Within DFT (PBE), AlTb$_{3}$ in Pm-3m (uniaxial [111] strain of +2%, laterally clamped) is found to have a magnetization M of 4.47 μB/atom.